Relaxed structures from a DFT study of these cases:
- a Ga vacancy with added H near the interface of pseudomorphic Al0.25Ga0.75N on GaN(0001)
- a Ga vacancy near the interface of pseudomorphic Al0.25Ga0.75N on GaN(0001)

They can include metastable forms and reference structures, such as a clean host or a free molecule. Learned potentials proposed many of the starting structures, and made any amorphous part.

A periodic cell (Al20Ga139HN160, charge +3, net moment 1 μB), relaxed in HSE06:
320
Lattice="12.7344 0 0 0 11.0283 0 0 0 25.7721" pbc="T T T"
N 0.013 1.846 0.719
N 3.198 1.845 0.674
N 9.562 1.848 0.672
N 6.38 1.851 0.716
N 1.604 4.6 0.719
N 4.793 4.603 0.71
N 7.969 4.603 0.714
N 11.155 4.6 0.715
N 0.014 7.357 0.676
N 3.201 7.359 0.717
N 6.382 7.358 0.67
N 9.562 7.36 0.717
N 1.609 10.114 0.722
N 4.789 10.113 0.716
N 7.972 10.114 0.716
N 11.152 10.115 0.721
Ga 1.609 0.928 1.346
Ga 4.784 0.927 1.344
Ga 7.976 0.928 1.343
Ga 11.149 0.929 1.345
Ga 3.199 3.677 1.344
Ga 9.562 3.678 1.346
Ga 1.601 6.442 1.346
Ga 4.795 6.441 1.347
Ga 7.966 6.442 1.349
Ga 11.159 6.441 1.345
Ga 0.012 9.19 1.345
Ga 6.38 9.189 1.347
Ga 0.012 3.682 1.356
Ga 6.38 3.685 1.359
Ga 3.198 9.195 1.36
Ga 9.562 9.196 1.359
N 1.599 0.92 3.3
N 4.78 0.918 3.299
N 7.966 0.918 3.299
N 11.145 0.921 3.299
N 0.005 3.677 3.305
N 3.191 3.676 3.3
N 6.373 3.679 3.31
N 9.554 3.675 3.301
N 1.597 6.436 3.301
N 4.785 6.435 3.303
N 7.961 6.435 3.304
N 11.148 6.435 3.3
N 0.005 9.188 3.299
N 3.191 9.189 3.311
N 6.373 9.186 3.303
N 9.554 9.189 3.311
Ga 0.004 1.837 3.931
Ga 3.188 1.837 3.932
Ga 6.372 1.836 3.929
Ga 9.556 1.837 3.934
Ga 1.597 4.595 3.93
Ga 4.779 4.597 3.937
Ga 7.965 4.597 3.937
Ga 11.147 4.595 3.931
Ga 3.189 7.349 3.937
Ga 0.004 7.353 3.934
Ga 6.372 7.352 3.943
Ga 9.555 7.35 3.937
Ga 1.595 10.109 3.931
Ga 4.783 10.108 3.936
Ga 7.962 10.108 3.936
Ga 11.149 10.11 3.931
N 3.181 1.831 5.89
N 6.366 1.831 5.889
N 9.55 1.831 5.893
N 12.732 1.832 5.891
N 1.587 4.589 5.89
N 4.772 4.594 5.902
N 7.958 4.594 5.902
N 11.141 4.59 5.891
N 3.184 7.343 5.902
N 6.365 7.346 5.91
N 9.545 7.344 5.902
N 12.731 7.347 5.893
N 1.587 10.103 5.891
N 4.778 10.1 5.901
N 7.954 10.101 5.901
N 11.141 10.103 5.891
Ga 1.587 0.912 6.515
Ga 4.772 0.915 6.511
Ga 7.957 0.914 6.513
Ga 11.142 0.91 6.517
Ga 3.175 3.668 6.512
Ga 6.365 3.667 6.512
Ga 9.553 3.669 6.515
Ga 12.73 3.669 6.518
Ga 1.584 6.425 6.516
Ga 4.774 6.429 6.53
Ga 7.955 6.428 6.532
Ga 11.142 6.425 6.516
Ga 3.177 9.185 6.514
Ga 6.366 9.182 6.532
Ga 9.552 9.185 6.516
Ga 12.73 9.183 6.52
N 1.579 0.906 8.48
N 4.764 0.909 8.476
N 7.953 0.908 8.479
N 11.136 0.902 8.483
N 3.166 3.663 8.476
N 6.358 3.658 8.48
N 9.549 3.663 8.481
N 12.722 3.665 8.486
N 1.574 6.42 8.481
N 4.77 6.427 8.52
N 7.943 6.425 8.522
N 11.133 6.42 8.481
N 3.168 9.181 8.481
N 6.36 9.171 8.523
N 9.547 9.179 8.484
N 12.722 9.175 8.487
Ga 3.168 1.824 9.095
Ga 6.358 1.817 9.095
Ga 9.549 1.823 9.096
Ga 12.724 1.826 9.104
Ga 1.578 4.583 9.104
Ga 4.759 4.565 9.085
Ga 7.954 4.565 9.09
Ga 11.135 4.587 9.109
Ga 3.152 7.346 9.091
Ga 6.357 7.339 9.13
Ga 9.556 7.345 9.097
Ga 12.718 7.34 9.109
Ga 1.573 10.1 9.104
Ga 4.752 10.106 9.089
Ga 7.967 10.105 9.097
Ga 11.137 10.097 9.112
N 3.16 1.817 11.062
N 6.353 1.807 11.065
N 9.548 1.816 11.061
N 12.718 1.82 11.073
N 7.953 4.548 11.061
N 1.573 4.583 11.075
N 4.746 4.551 11.053
N 11.127 4.593 11.084
N 3.134 7.341 11.063
N 9.552 7.34 11.071
N 12.703 7.336 11.083
N 1.567 10.093 11.074
N 4.743 10.107 11.06
N 7.97 10.105 11.073
N 11.126 10.086 11.087
N 6.35 7.331 11.263
Ga 4.665 6.364 11.627
Ga 8.027 6.36 11.641
Ga 6.354 9.271 11.637
Ga 1.571 0.901 11.696
Ga 4.747 0.916 11.689
Ga 7.959 0.919 11.691
Ga 11.133 0.897 11.699
Ga 3.147 3.642 11.69
Ga 6.345 3.642 11.664
Ga 9.558 3.639 11.689
Ga 12.716 3.658 11.688
Ga 1.546 6.415 11.703
Ga 11.127 6.422 11.729
Ga 3.154 9.18 11.683
Ga 9.545 9.166 11.713
Ga 12.718 9.171 11.708
Al 6.338 7.325 13.536
N 6.333 3.642 13.62
N 12.709 3.661 13.648
N 4.745 6.414 13.643
N 3.167 9.169 13.645
N 1.603 0.914 13.666
N 4.725 0.909 13.664
N 7.978 0.919 13.666
N 11.101 0.904 13.669
N 3.157 3.62 13.664
N 9.544 3.611 13.655
N 1.518 6.436 13.68
N 7.915 6.39 13.663
N 11.099 6.45 13.732
N 9.523 9.139 13.697
N 12.715 9.134 13.68
N 6.356 9.162 13.655
Al 3.16 1.813 14.248
Ga 7.935 4.525 14.224
Ga 4.753 4.56 14.238
Ga 6.346 1.808 14.259
Al 9.551 1.812 14.253
Ga 12.719 1.82 14.274
Ga 1.564 4.575 14.271
Ga 11.124 4.576 14.283
Ga 3.142 7.339 14.252
Al 12.688 7.341 14.283
Ga 1.571 10.093 14.278
Ga 4.751 10.086 14.256
Ga 7.953 10.102 14.266
Ga 11.13 10.085 14.288
Ga 9.455 7.316 14.351
N 3.17 1.81 16.152
N 6.347 1.839 16.228
N 9.569 1.818 16.153
N 12.733 1.86 16.237
N 7.913 4.407 16.168
N 1.551 4.57 16.237
N 4.793 4.551 16.211
N 11.164 4.574 16.247
N 12.664 7.343 16.186
N 3.161 7.374 16.225
N 1.622 10.068 16.242
N 4.754 10.051 16.229
N 8.003 10.114 16.234
N 11.103 10.066 16.25
H 7.885 5.389 16.462
N 9.362 7.344 16.506
Ga 1.583 0.9 16.849
Ga 4.743 0.933 16.846
Ga 7.986 0.976 16.846
Ga 3.133 3.613 16.842
Al 6.335 3.623 16.828
Ga 9.581 3.632 16.831
Al 12.729 3.659 16.845
Ga 11.149 0.911 16.851
Ga 4.47 6.24 16.945
Ga 1.507 6.421 16.851
Ga 11.123 6.391 16.924
Al 3.175 9.18 16.855
Ga 12.729 9.176 16.867
Al 9.548 9.25 16.911
Ga 6.401 9.487 16.958
N 8.104 7.027 17.15
N 8.088 6.678 18.517
N 0.024 3.689 18.731
N 6.39 3.704 18.706
N 3.207 9.202 18.734
N 1.644 0.948 18.798
N 4.759 0.954 18.793
N 8.01 0.964 18.794
N 11.136 0.963 18.801
N 3.209 3.653 18.789
N 9.585 3.655 18.778
N 1.598 6.463 18.797
N 4.856 6.468 18.765
N 11.235 6.458 18.844
N 0.024 9.165 18.814
N 6.386 9.207 18.809
N 9.592 9.259 18.773
Al 6.41 7.403 19.34
Al 3.195 1.85 19.419
Ga 0.026 1.863 19.424
Ga 6.386 1.856 19.421
Al 9.581 1.851 19.419
Ga 1.604 4.6 19.425
Ga 4.808 4.578 19.434
Ga 7.998 4.566 19.35
Ga 11.188 4.595 19.439
Al 0.05 7.371 19.439
Ga 3.193 7.394 19.441
Ga 9.678 7.44 19.441
Ga 1.615 10.124 19.428
Ga 4.754 10.139 19.449
Ga 11.188 10.151 19.446
Ga 8.017 10.154 19.464
N 6.416 7.361 21.218
N 3.208 1.853 21.296
N 9.57 1.859 21.294
N 7.952 4.624 21.289
N 0.036 7.369 21.312
N 0.025 1.89 21.368
N 6.39 1.899 21.358
N 1.585 4.591 21.366
N 4.831 4.595 21.356
N 11.201 4.589 21.373
N 3.22 7.403 21.366
N 9.582 7.412 21.36
N 1.652 10.105 21.37
N 4.768 10.106 21.374
N 8.015 10.114 21.383
N 11.141 10.113 21.383
Ga 1.622 0.938 21.991
Ga 4.79 0.946 21.993
Ga 11.159 0.947 21.995
Ga 7.989 0.951 21.997
Al 0.027 3.687 21.991
Ga 3.203 3.679 21.99
Al 6.395 3.701 21.965
Ga 9.575 3.689 21.974
Ga 1.614 6.447 21.997
Ga 11.187 6.45 21.993
Ga 4.824 6.456 21.969
Ga 7.984 6.463 21.973
Ga 0.029 9.199 22
Al 3.205 9.207 21.996
Ga 6.394 9.191 21.977
Al 9.582 9.216 21.997
N 6.394 3.694 23.847
N 1.646 0.95 23.933
N 4.763 0.952 23.932
N 8.01 0.953 23.933
N 11.125 0.955 23.936
N 3.207 3.649 23.93
N 0.021 3.688 23.872
N 9.562 3.654 23.916
N 1.583 6.464 23.935
N 4.839 6.468 23.912
N 7.945 6.466 23.911
N 11.197 6.466 23.932
N 0.021 9.163 23.94
N 3.204 9.201 23.873
N 6.387 9.155 23.918
N 9.57 9.202 23.873
Ga 0.02 1.855 24.548
Ga 6.386 1.861 24.544
Ga 1.608 4.602 24.549
Ga 4.804 4.606 24.536
Ga 7.973 4.608 24.543
Ga 11.165 4.603 24.543
Ga 3.209 7.368 24.545
Ga 9.571 7.37 24.546
Ga 4.792 10.116 24.544
Ga 7.981 10.117 24.544
Ga 11.158 10.12 24.55
Al 3.203 1.849 24.555
Al 9.567 1.853 24.552
Al 0.022 7.363 24.557
Al 6.389 7.362 24.551
Ga 1.617 10.118 24.551

A periodic cell (Al20Ga139HN160, charge +2), relaxed in HSE06:
320
Lattice="12.7344 0 0 0 11.0283 0 0 0 25.7721" pbc="T T T"
N 0.01 1.848 0.716
N 3.194 1.846 0.672
N 6.377 1.853 0.712
N 9.56 1.85 0.668
N 1.601 4.602 0.716
N 4.79 4.603 0.708
N 7.966 4.605 0.711
N 11.152 4.602 0.71
N 0.01 7.359 0.672
N 3.196 7.361 0.716
N 6.378 7.36 0.669
N 9.559 7.362 0.714
N 1.605 10.116 0.719
N 4.785 10.116 0.715
N 7.969 10.117 0.714
N 11.149 10.117 0.717
Ga 1.606 0.93 1.341
Ga 4.781 0.929 1.339
Ga 7.973 0.931 1.337
Ga 11.146 0.931 1.339
Ga 3.195 3.679 1.339
Ga 9.559 3.68 1.34
Ga 1.597 6.444 1.341
Ga 4.791 6.443 1.342
Ga 7.963 6.444 1.343
Ga 11.156 6.443 1.339
Ga 0.009 9.192 1.34
Ga 6.377 9.192 1.342
Ga 0.008 3.684 1.351
Ga 6.377 3.686 1.354
Ga 3.195 9.197 1.355
Ga 9.559 9.198 1.354
N 1.598 0.921 3.297
N 4.779 0.919 3.297
N 7.966 0.92 3.296
N 11.145 0.922 3.296
N 0.004 3.678 3.302
N 3.19 3.676 3.297
N 6.372 3.679 3.307
N 9.554 3.676 3.297
N 1.596 6.436 3.298
N 4.783 6.436 3.3
N 7.96 6.436 3.3
N 11.147 6.436 3.297
N 0.005 9.189 3.296
N 3.19 9.19 3.309
N 6.372 9.187 3.3
N 9.554 9.191 3.307
Ga 0.004 1.838 3.929
Ga 3.188 1.838 3.931
Ga 6.372 1.837 3.927
Ga 9.555 1.838 3.932
Ga 1.596 4.596 3.928
Ga 4.778 4.598 3.934
Ga 7.965 4.598 3.934
Ga 11.146 4.596 3.929
Ga 0.004 7.353 3.932
Ga 3.189 7.35 3.935
Ga 6.372 7.353 3.94
Ga 9.554 7.351 3.934
Ga 1.594 10.11 3.93
Ga 4.782 10.109 3.934
Ga 7.962 10.11 3.933
Ga 11.148 10.111 3.929
N -0.001 1.832 5.89
N 3.183 1.831 5.889
N 6.368 1.831 5.887
N 9.552 1.831 5.891
N 1.59 4.589 5.889
N 4.774 4.593 5.899
N 7.96 4.593 5.899
N 11.143 4.589 5.888
N -0.001 7.347 5.891
N 3.185 7.343 5.9
N 6.367 7.346 5.905
N 9.547 7.344 5.898
N 1.59 10.103 5.89
N 4.779 10.101 5.899
N 7.956 10.101 5.897
N 11.144 10.103 5.889
Ga 1.589 0.912 6.518
Ga 4.774 0.914 6.513
Ga 7.959 0.914 6.515
Ga 11.144 0.911 6.519
Ga 3.178 3.668 6.515
Ga 6.367 3.667 6.514
Ga 9.555 3.669 6.516
Ga 12.732 3.669 6.52
Ga 1.586 6.425 6.518
Ga 4.776 6.428 6.531
Ga 7.957 6.428 6.53
Ga 11.143 6.425 6.517
Ga 3.179 9.185 6.516
Ga 6.368 9.181 6.531
Ga 9.554 9.185 6.516
Ga 12.733 9.183 6.521
N 1.584 0.905 8.481
N 4.769 0.908 8.476
N 7.957 0.907 8.478
N 11.141 0.902 8.481
N 3.171 3.661 8.477
N 6.362 3.657 8.479
N 9.552 3.663 8.479
N 12.727 3.664 8.486
N 1.579 6.419 8.482
N 4.774 6.424 8.514
N 7.948 6.423 8.513
N 11.138 6.419 8.479
N 3.173 9.179 8.482
N 6.365 9.17 8.515
N 9.551 9.178 8.481
N 12.728 9.175 8.486
Ga 3.174 1.822 9.102
Ga 6.362 1.816 9.102
Ga 9.553 1.823 9.1
Ga 12.729 1.824 9.109
Ga 1.583 4.582 9.109
Ga 4.764 4.566 9.091
Ga 7.958 4.566 9.094
Ga 11.138 4.587 9.114
Ga 3.159 7.344 9.098
Ga 6.362 7.337 9.136
Ga 9.558 7.343 9.101
Ga 12.722 7.338 9.114
Ga 1.579 10.098 9.11
Ga 4.759 10.103 9.095
Ga 7.97 10.103 9.101
Ga 11.141 10.096 9.116
N 3.17 1.813 11.066
N 6.359 1.806 11.068
N 9.553 1.815 11.061
N 12.725 1.818 11.075
N 7.957 4.549 11.059
N 1.581 4.579 11.077
N 4.754 4.552 11.058
N 11.132 4.591 11.083
N 3.143 7.338 11.067
N 9.556 7.338 11.066
N 12.71 7.334 11.083
N 1.577 10.09 11.077
N 4.754 10.101 11.062
N 7.975 10.102 11.071
N 11.134 10.085 11.085
N 6.356 7.328 11.221
Ga 4.685 6.37 11.636
Ga 6.364 9.255 11.646
Ga 1.579 0.898 11.705
Ga 4.758 0.907 11.703
Ga 7.965 0.915 11.698
Ga 11.138 0.895 11.706
Ga 3.156 3.639 11.699
Ga 6.355 3.642 11.676
Ga 9.559 3.64 11.698
Ga 12.72 3.656 11.695
Ga 1.553 6.412 11.71
Ga 8.026 6.364 11.651
Ga 11.129 6.421 11.737
Ga 3.166 9.177 11.694
Ga 9.552 9.163 11.72
Ga 12.725 9.169 11.715
N 6.343 3.641 13.626
N 12.716 3.658 13.65
N 4.757 6.413 13.65
Al 6.351 7.32 13.605
N 1.612 0.911 13.671
N 4.739 0.894 13.674
N 7.986 0.919 13.664
N 11.107 0.904 13.671
N 3.166 3.612 13.67
N 9.547 3.612 13.658
N 1.526 6.431 13.683
N 7.924 6.388 13.655
N 11.105 6.449 13.725
N 9.535 9.137 13.689
N 12.726 9.132 13.682
N 3.182 9.165 13.653
N 6.374 9.153 13.654
Al 3.175 1.802 14.263
Ga 6.358 1.806 14.272
Al 9.555 1.814 14.263
Ga 12.726 1.818 14.283
Ga 7.942 4.532 14.257
Ga 1.571 4.569 14.28
Ga 4.761 4.555 14.25
Ga 11.127 4.578 14.29
Ga 3.147 7.335 14.264
Al 12.689 7.336 14.288
Ga 1.583 10.087 14.288
Ga 4.775 10.069 14.29
Ga 7.972 10.104 14.28
Ga 11.135 10.082 14.297
Ga 9.458 7.317 14.389
N 3.198 1.785 16.163
N 6.356 1.842 16.232
N 9.57 1.821 16.157
N 0.008 1.859 16.242
N 7.918 4.442 16.19
N 4.796 4.55 16.216
N 1.559 4.559 16.241
N 11.165 4.573 16.247
N 12.657 7.338 16.187
N 3.161 7.361 16.232
N 1.643 10.06 16.247
N 8.025 10.132 16.231
N 4.825 9.985 16.254
N 11.116 10.072 16.254
H 7.887 5.463 16.496
N 9.345 7.39 16.451
Ga 7.983 0.96 16.85
Ga 3.148 3.599 16.846
Al 6.351 3.632 16.833
Ga 9.57 3.64 16.833
Al 12.726 3.661 16.847
Ga 1.596 0.895 16.853
Ga 4.786 0.88 16.854
Ga 11.148 0.912 16.854
Ga 1.499 6.414 16.855
Ga 11.066 6.406 16.903
Ga 0 9.174 16.866
Al 3.205 9.169 16.86
Al 9.546 9.234 16.904
Ga 4.486 6.241 16.956
Ga 6.516 9.261 16.956
N 7.971 7.028 17.081
N 8.017 6.654 18.554
N 0.016 3.693 18.734
N 6.382 3.706 18.709
N 3.205 9.202 18.74
N 1.64 0.948 18.802
N 4.76 0.952 18.799
N 8.007 0.971 18.799
N 11.13 0.968 18.805
N 3.203 3.652 18.793
N 9.574 3.663 18.78
N 1.58 6.464 18.8
N 4.841 6.473 18.782
N 11.195 6.471 18.83
N 0.019 9.168 18.814
N 6.388 9.212 18.842
N 9.582 9.267 18.771
Ga 7.988 4.658 19.292
Al 3.197 1.847 19.415
Ga 0.019 1.865 19.419
Ga 6.388 1.869 19.416
Al 9.57 1.867 19.414
Ga 1.597 4.6 19.421
Ga 4.807 4.579 19.432
Ga 11.169 4.606 19.423
Al 0.02 7.371 19.427
Ga 3.182 7.393 19.441
Al 6.414 7.407 19.361
Ga 9.607 7.44 19.414
Ga 1.613 10.121 19.424
Ga 4.768 10.136 19.439
Ga 11.174 10.15 19.439
Ga 8.006 10.161 19.461
N 6.398 7.364 21.244
N 3.203 1.855 21.296
N 9.565 1.864 21.295
N 7.944 4.634 21.274
N 0.023 7.371 21.306
N 0.019 1.894 21.369
N 6.385 1.903 21.36
N 1.578 4.593 21.367
N 4.822 4.598 21.359
N 11.193 4.595 21.367
N 3.207 7.405 21.37
N 9.568 7.417 21.355
N 1.645 10.107 21.371
N 4.76 10.11 21.377
N 8.01 10.12 21.39
N 11.134 10.117 21.382
Ga 1.617 0.94 21.984
Ga 4.787 0.948 21.985
Ga 7.984 0.956 21.99
Ga 11.151 0.951 21.987
Al 0.016 3.692 21.983
Ga 3.198 3.681 21.984
Al 6.397 3.71 21.951
Ga 9.557 3.701 21.953
Ga 1.601 6.45 21.989
Ga 4.813 6.458 21.97
Ga 7.974 6.463 21.968
Ga 11.169 6.456 21.977
Ga 0.02 9.201 21.991
Al 3.2 9.21 21.991
Ga 6.387 9.195 21.974
Al 9.574 9.216 21.988
N 6.39 3.698 23.843
N 1.641 0.953 23.932
N 4.758 0.955 23.931
N 8.006 0.957 23.933
N 11.121 0.958 23.933
N 0.014 3.691 23.869
N 3.201 3.651 23.929
N 9.556 3.658 23.908
N 1.574 6.466 23.933
N 4.83 6.47 23.917
N 7.939 6.469 23.914
N 11.19 6.469 23.926
N 0.015 9.165 23.937
N 3.199 9.203 23.873
N 6.382 9.16 23.922
N 9.566 9.205 23.872
Ga 0.014 1.858 24.54
Al 3.198 1.851 24.549
Ga 6.382 1.866 24.535
Al 9.563 1.859 24.543
Ga 1.602 4.605 24.541
Ga 4.8 4.607 24.53
Ga 7.969 4.611 24.535
Ga 11.157 4.607 24.531
Al 0.014 7.365 24.549
Ga 3.201 7.37 24.54
Al 6.383 7.365 24.546
Ga 9.565 7.372 24.538
Ga 1.611 10.12 24.544
Ga 4.787 10.12 24.538
Ga 7.977 10.121 24.537
Ga 11.152 10.123 24.542

A periodic cell (Al20Ga139HN160, charge +1, net moment 1 μB), relaxed in HSE06:
320
Lattice="12.7344 0 0 0 11.0283 0 0 0 25.7721" pbc="T T T"
N -0.001 1.84 0.716
N 3.182 1.838 0.672
N 6.366 1.84 0.718
N 9.55 1.838 0.673
N 1.589 4.594 0.716
N 4.776 4.594 0.717
N 7.956 4.595 0.716
N 11.143 4.594 0.717
N -0.001 7.352 0.672
N 3.182 7.354 0.717
N 6.366 7.352 0.672
N 9.549 7.354 0.716
N 1.593 10.108 0.716
N 4.772 10.108 0.717
N 7.96 10.108 0.717
N 11.14 10.108 0.717
Ga 1.595 0.922 1.341
Ga 4.769 0.922 1.342
Ga 7.963 0.922 1.343
Ga 11.137 0.922 1.342
Ga 3.182 3.67 1.342
Ga 9.55 3.671 1.343
Ga 1.586 6.436 1.342
Ga 4.779 6.436 1.342
Ga 7.953 6.436 1.343
Ga 11.146 6.436 1.342
Ga -0.001 9.185 1.342
Ga 6.366 9.185 1.342
Ga -0.001 3.676 1.355
Ga 6.366 3.676 1.355
Ga 3.182 9.191 1.355
Ga 9.55 9.19 1.355
N 1.592 0.92 3.296
N 4.772 0.92 3.297
N 7.959 0.92 3.297
N 11.139 0.92 3.297
N 3.182 3.674 3.297
N 6.366 3.676 3.305
N 9.549 3.674 3.297
N 12.733 3.676 3.305
N 1.588 6.434 3.297
N 4.776 6.434 3.297
N 7.956 6.434 3.297
N 11.143 6.434 3.297
N 3.182 9.19 3.305
N 6.366 9.188 3.297
N 9.549 9.19 3.305
N 12.733 9.188 3.296
Ga -0.001 1.837 3.933
Ga 3.182 1.838 3.936
Ga 6.366 1.837 3.933
Ga 9.55 1.838 3.936
Ga 1.591 4.596 3.932
Ga 4.773 4.596 3.933
Ga 7.959 4.596 3.933
Ga 11.14 4.596 3.933
Ga 3.182 7.351 3.933
Ga 6.366 7.352 3.937
Ga 9.549 7.351 3.933
Ga 12.733 7.352 3.936
Ga 1.589 10.11 3.932
Ga 4.775 10.11 3.933
Ga 7.957 10.11 3.933
Ga 11.142 10.11 3.933
N -0.001 1.838 5.889
N 3.182 1.838 5.89
N 6.366 1.838 5.889
N 9.55 1.839 5.891
N 1.591 4.595 5.888
N 4.774 4.596 5.89
N 7.958 4.596 5.89
N 11.141 4.596 5.89
N 3.182 7.352 5.889
N 6.366 7.352 5.892
N 9.549 7.352 5.89
N 12.733 7.352 5.891
N 1.59 10.11 5.888
N 4.774 10.11 5.889
N 7.957 10.11 5.89
N 11.142 10.11 5.889
Ga 1.59 0.919 6.522
Ga 4.774 0.919 6.521
Ga 7.957 0.92 6.52
Ga 11.142 0.919 6.521
Ga -0.001 3.676 6.521
Ga 3.181 3.676 6.521
Ga 6.366 3.676 6.521
Ga 9.549 3.677 6.522
Ga 1.59 6.433 6.52
Ga 4.773 6.433 6.522
Ga 7.958 6.433 6.523
Ga 11.141 6.433 6.522
Ga -0.001 9.191 6.521
Ga 3.182 9.191 6.52
Ga 6.365 9.191 6.521
Ga 9.55 9.191 6.521
N 1.59 0.919 8.479
N 4.774 0.92 8.478
N 7.957 0.92 8.478
N 11.142 0.92 8.479
N -0.001 3.676 8.481
N 3.181 3.676 8.478
N 6.366 3.676 8.482
N 9.549 3.676 8.48
N 1.59 6.433 8.478
N 4.773 6.433 8.481
N 7.957 6.433 8.482
N 11.141 6.433 8.481
N -0.001 9.191 8.478
N 3.181 9.191 8.48
N 6.365 9.191 8.48
N 9.55 9.19 8.482
Ga -0.001 1.837 9.111
Ga 3.181 1.838 9.108
Ga 6.365 1.836 9.11
Ga 9.55 1.838 9.107
Ga 1.591 4.596 9.11
Ga 4.771 4.594 9.107
Ga 7.959 4.595 9.11
Ga 11.141 4.595 9.108
Ga 0 7.353 9.106
Ga 3.18 7.352 9.107
Ga 6.365 7.353 9.107
Ga 9.55 7.352 9.109
Ga 1.589 10.11 9.111
Ga 4.772 10.111 9.107
Ga 7.957 10.112 9.105
Ga 11.144 10.111 9.108
N 0 1.835 11.071
N 3.181 1.838 11.066
N 6.365 1.835 11.071
N 9.55 1.838 11.066
N 1.593 4.597 11.071
N 4.77 4.593 11.068
N 7.96 4.596 11.077
N 11.14 4.594 11.069
N 0 7.354 11.064
N 3.179 7.351 11.068
N 6.365 7.353 11.071
N 9.55 7.35 11.075
N 1.588 10.11 11.072
N 4.773 10.113 11.068
N 7.956 10.115 11.066
N 11.146 10.112 11.069
Ga 1.592 0.919 11.704
Ga 4.769 0.921 11.702
Ga 7.96 0.923 11.702
Ga 11.141 0.921 11.702
Ga 0 3.675 11.691
Ga 3.18 3.672 11.703
Ga 6.361 3.673 11.687
Ga 9.553 3.671 11.699
Ga 1.588 6.434 11.701
Ga 4.767 6.43 11.689
Ga 7.957 6.434 11.691
Ga 11.149 6.431 11.693
Ga -0.001 9.188 11.703
Ga 3.181 9.191 11.691
Ga 6.364 9.198 11.688
Ga 9.55 9.198 11.681
N -0.001 3.675 13.645
N 6.363 3.675 13.643
N 3.183 9.189 13.646
N 9.548 9.198 13.635
N 1.621 0.934 13.669
N 4.742 0.937 13.668
N 7.987 0.938 13.67
N 11.112 0.938 13.668
N 3.181 3.64 13.669
N 9.551 3.641 13.668
N 1.56 6.449 13.668
N 4.797 6.444 13.654
N 7.928 6.449 13.685
N 11.175 6.445 13.658
N 6.367 9.166 13.654
N 12.732 9.155 13.67
Al 6.356 7.358 14.198
Ga 9.553 7.356 14.229
Ga 0.001 1.839 14.279
Al 3.18 1.837 14.266
Ga 6.363 1.836 14.277
Al 9.552 1.836 14.265
Ga 1.589 4.594 14.279
Ga 4.771 4.592 14.276
Ga 7.955 4.585 14.251
Ga 11.146 4.592 14.274
Al 0 7.352 14.263
Ga 3.18 7.353 14.275
Ga 1.592 10.108 14.281
Ga 4.771 10.111 14.276
Ga 7.959 10.112 14.274
Ga 11.142 10.112 14.276
N 6.161 7.471 16.091
N 3.18 1.837 16.165
N 9.552 1.837 16.166
N 0.004 1.874 16.24
N 6.362 1.869 16.24
N 7.924 4.498 16.221
N 1.56 4.577 16.241
N 4.8 4.572 16.242
N 11.175 4.572 16.241
N 0.01 7.354 16.164
N 3.177 7.386 16.239
N 9.769 7.515 16.165
N 1.623 10.09 16.242
N 4.741 10.098 16.24
N 7.988 10.102 16.242
N 11.123 10.106 16.24
H 7.939 5.466 16.54
Ga 1.598 0.919 16.846
Ga 4.759 0.927 16.846
Ga 7.963 0.937 16.849
Ga 11.145 0.935 16.847
Al 0.008 3.67 16.843
Ga 3.172 3.66 16.848
Ga 1.586 6.431 16.848
Ga 0.004 9.185 16.847
Al 3.182 9.19 16.843
Ga 9.579 3.648 16.856
Al 6.332 3.652 16.854
Ga 4.737 6.403 16.871
Ga 11.2 6.404 16.868
Ga 6.372 9.236 16.872
Al 9.555 9.264 16.868
N 6.361 3.672 18.738
N 12.733 3.677 18.735
N 3.182 9.189 18.735
N 9.549 9.201 18.743
N 1.623 0.938 18.803
N 4.739 0.94 18.803
N 7.99 0.939 18.806
N 11.112 0.94 18.803
N 3.182 3.639 18.804
N 9.555 3.633 18.804
N 1.558 6.45 18.803
N 4.799 6.448 18.81
N 11.182 6.447 18.809
N 6.364 9.164 18.811
N 12.733 9.151 18.804
N 7.928 6.451 19.043
Ga 0.003 1.847 19.416
Al 3.179 1.839 19.413
Ga 6.361 1.837 19.42
Al 9.554 1.83 19.417
Ga 7.952 4.533 19.43
Ga 1.584 4.59 19.417
Ga 4.776 4.586 19.426
Ga 11.154 4.585 19.426
Al 0.009 7.355 19.417
Ga 3.17 7.364 19.42
Al 6.311 7.385 19.431
Ga 9.6 7.388 19.425
Ga 1.597 10.107 19.414
Ga 4.754 10.115 19.42
Ga 7.964 10.112 19.431
Ga 11.147 10.114 19.42
N 3.182 1.838 21.3
N 9.55 1.838 21.301
N 0 7.352 21.301
N 6.36 7.356 21.309
N 0 1.876 21.369
N 6.365 1.875 21.371
N 1.558 4.577 21.369
N 4.806 4.576 21.374
N 7.926 4.57 21.379
N 11.174 4.576 21.373
N 3.182 7.389 21.371
N 9.556 7.393 21.376
N 1.623 10.09 21.368
N 4.741 10.092 21.37
N 7.99 10.092 21.377
N 11.111 10.092 21.37
Ga 1.598 0.923 21.979
Ga 4.763 0.925 21.983
Ga 7.966 0.927 21.985
Ga 11.137 0.925 21.982
Al 0.001 3.674 21.982
Ga 3.179 3.665 21.982
Al 6.36 3.672 21.987
Ga 9.556 3.663 21.988
Ga 1.583 6.436 21.982
Ga 4.774 6.434 21.988
Ga 7.951 6.438 21.981
Ga 11.156 6.435 21.987
Ga 0.001 9.182 21.981
Al 3.181 9.191 21.982
Ga 6.364 9.19 21.989
Al 9.552 9.197 21.987
N 1.625 0.939 23.931
N 4.74 0.939 23.933
N 7.992 0.94 23.934
N 11.107 0.939 23.932
N 3.182 3.636 23.932
N 9.55 3.636 23.935
N -0.001 3.676 23.87
N 6.365 3.676 23.873
N 1.556 6.453 23.933
N 4.808 6.453 23.935
N 7.924 6.453 23.929
N 11.176 6.453 23.934
N -0.001 9.151 23.932
N 3.182 9.19 23.87
N 6.366 9.152 23.935
N 9.55 9.191 23.872
Ga 0 1.843 24.539
Al 3.182 1.838 24.548
Ga 6.365 1.843 24.542
Ga 1.586 4.592 24.54
Ga 4.777 4.592 24.542
Ga 7.953 4.593 24.541
Ga 11.148 4.592 24.542
Al 0 7.353 24.549
Ga 3.181 7.358 24.541
Al 6.366 7.352 24.549
Ga 9.55 7.358 24.541
Ga 1.595 10.107 24.539
Ga 4.768 10.107 24.541
Ga 7.963 10.108 24.542
Ga 11.138 10.107 24.541
Al 9.55 1.837 24.55
